DFT results

According to r²SCAN+rVV10, a surface Si atom (bonded to 4 O, and to O of the adsorbate; 1.5 Å below the adsorbate-free surface's top heavy atom) beside intact adsorbed MeSO3H on dried amorphous SiO2, with strained, exposed Si and 1.4 free OH per nm² (coverage 0.69 per nm²) (remark: one small patch, and a learned potential made the glass; the surface is metastable, as it has a lower form; at best metastable, as a reacted form is lower) has a shortest Si–O bond length of 1.70 Å, a maximum Si–O bond length of 1.75 Å and a length of the Si-O bond to the adsorbed species of 1.81 Å.